Q: What does r2SCAN + Kubo-Greenwood on PBEsol geometries give for randomly distributed substitutional Nb on Al sites in AlRu (Pm-3m) (11.8 defects per 100 lattice sites, i.e. 24% of the Al sublattice, static lattice, directionally averaged)?
A: The residual resistivity is 69.7 μΩ cm and the residual resistivity per defect concentration is 5.9 μΩ cm per % of sites.